DFT results

Crystal; Symmetry; System; Functional; Remark; Result
amorphous In-Zn-O with In:Zn = 1:3; -; "Zn atom (bonded to 4 O; 3.95 Å from the defect) at an O vacancy holding one H (charge +1; as H on metal; the missing O was bonded to 3 In and 1 Zn; nearest metals In at 2.0 Å, In at 2.3 Å, Zn at 2.6 Å, In at 2.7 Å and In at 3.6 Å)"; HSE06 on r2SCAN geometries; "such values missed their lab check; a learned potential made the glass"; nuclear quadrupole coupling constant C_Q of ⁶⁷Zn 26.8 MHz
hydroxylated monoclinic HfO2(-111), with 2.3 terminal OH and 2.3 bridging OH per nm²; -; band of the C-H stretch of CH bonded to two C and Ru (4 modes per cell) at the reacting site after the step O-H* + Ru(EtCp)(dmpd) → O-Ru(EtCp)* + Hdmpd (dmpd = 2,4-dimethylpentadienyl), 1.3 nm² cell; r2SCAN+rVV10; "such values missed their lab check in r2SCAN+rVV10; the product may have lower forms"; "ν̃_harm of the band's lowest-wavenumber component 3170 1/cm; max. harmonic freq. in the band 3220 1/cm"
CaF2; Fm-3m; Br migration by the interstitial mechanism, path: the lowest for long-range travel, charge +1; DFT-PBEsol; not checked against measurements; "migration barrier 1.10 eV; volume of migration, defined as +∂Em/∂p -4.3 Å^3; biaxial strain sensitivity of the activation energy for migration, (001) plane, tension positive, signed minimum over orientations 29 meV/%; strain derivative of the migration barrier for biaxial strain in the (001) plane (tensile positive), maximum over orientations 42 meV/%; lowest (signed) strain coefficient of the migration energy among orientations, under uniaxial tension along [110] -34 meV/%; max. dE_m/dε over orientations (uniaxial stress ∥ [110], tensile ε > 0) 56 meV/%"
Si4O5N2 with an amorphous structure; -; reaction Si-N + H2 → Si-H + H-N of one molecule with one Si-N bond, at one 1.71 Å bond picked as typical, with the attacked Si bonded to 1 O and 3 N, and the leaving N to 3 Si at angles of 113° and 119° to the bond; PBE0-D3(BJ) on r2SCAN+rVV10 geometries; "barely checked against measurements; a learned potential made the glass; probably about 0.2 eV too low, to judge by coupled cluster on molecules; the attacked bond doesn't fully break"; "reaction barrier measured from the free molecule and the empty glass 2.53 eV; ΔE‡ relative to the molecule's lowest minimum beside the bond 2.63 eV"
pristine amorphous Al2O3 surface; -; ligand transfer O* + COCl2 → O-COCl* + Cl*, which hands Cl to a top Al atom (originally bonded to 3 O), 1.11 nm² cell; r2SCAN+rVV10; "not checked against measurements; a higher saddle may lie on the way; one patch of a glass that a learned potential made; the ligand ends on another atom; the saddle covers only a later part of the step; the saddle covers only part of the step"; transition-state energy relative to the final state, ETS − EFS 1.19 eV
W in place of Cu at a Σ5 symmetric tilt grain boundary in FCC Cu (boundary plane (310), tilt axis [001]); -; one W atom per 0.20 nm² of boundary, pulled along its normal at 0 K with the lateral lattice held, 40-site bicrystal 3.6 Å across at its narrowest with boundaries 12 Å apart; DFT-r2SCAN; not checked against measurements; relative change in ideal tensile strength σ_max from the clean-boundary value 25.3 %
amorphous In-Ga-O with In:Ga = 2:1; -; "O atom (bonded to 2 In and 1 Ga; 2.54 Å from the defect) at an O vacancy holding two H (charge 0; as two H on metals; the missing O was bonded to 2 In and 2 Ga; nearest metals Ga at 2.0 Å, Ga at 2.0 Å, In at 2.6 Å, In at 2.6 Å and Ga at 3.5 Å)"; DFT-r2SCAN; "such values missed their lab check; a learned potential made the glass"; "C_Q (e²qQ/h) of ¹⁷O 4.79 MHz; ηQ 0.47"
dicobalt hexacarbonyl tert-butylacetylene adsorbed on bare hexagonal La2O3(0001); -; coverage 0.83 per nm², intact; rev-vdW-DF2//r2SCAN+rVV10; not checked against measurements; Ead (negative values indicate attraction to the surface) -1.24 eV
wurtzite BeO; -; boron on the beryllium site (B_Be), net spin 0 μB at charge -1 and 1 μB at charge -2; DFT-r2SCAN; "it has rearranged away from the named sites; one charge is never the lowest (negative U); this method missed its lab check"; "(2−/−) defect level above the top of the valence band 7.94 eV; (2−/−) defect level below the bottom of the conduction band 0.62 eV"
amorphous-state GaF3; -; reaction Ga(PMe3)* + 3 F* → Ga vacancy + GaF3(PMe3)(g) at a top Ga atom (originally bonded to 5 F), 1.39 nm² cell; r2SCAN+rVV10; "not checked against measurements; a state may be metastable; one site of one small amorphous model"; desorption energy of the etching product 3.18 eV
unfunctionalized AlN(10-10); -; ordered monolayer of the carboxylic acid C7H5F9O2 (R-COOH → RCOO* + H*, R = 1H,1H,2H,2H-perfluorohexyl, H* on a surface anion), 3.24 molecules per nm², 1 per cell; optB88-vdW on rev-vdW-DF2 geometries; "this kind of calculation missed its lab check; such changes were mostly too negative"; ΔWF upon coating (vacuum-level offset, band bending not included) -0.04 eV
unfunctionalized NiAl(110); -; ordered monolayer of the phosphonic acid C8H19O3P (R-PO(OH)2 → RPO3* + H2, R = octyl), 3.46 molecules per nm², 2 per cell; BEEF-vdW on rev-vdW-DF2 geometries; "not checked against measurements; the molecules pull a cation off the surface, and may etch it"; ΔE_rxn per molecule (vs uncoated surface + gas, negative if favourable) -3.06 eV